Calculated properties

clean NiSi(010) surface (indexed in Pnma with b as the shortest axis), surface Ni atom (bonded to 5 Si, and to Ga of the adsorbate; 0.1 Å below the adsorbate-free surface's top heavy atom) beside reacted GaEt3 (split into C2H5Ga (on Ni) and 2 × C2H5 (on Si)), surface concentration Γ = 0.89 nm⁻² | r2SCAN ΔSCF on r2SCAN+rVV10 geometries (remark: its lab check passed, but had no case like this; the thin slab distorts; the surface is metastable, as it has a lower form; other products may be lower) | core-level Ni 2p3/2 binding-energy shift (relative to the substrate's own line): -0.47 eV | initial-state part of the Ni 2p3/2 shift (relative to the substrate's own line): -0.42 eV | final-state (screening) part of the Ni 2p3/2 shift (relative to the substrate's own line): -0.05 eV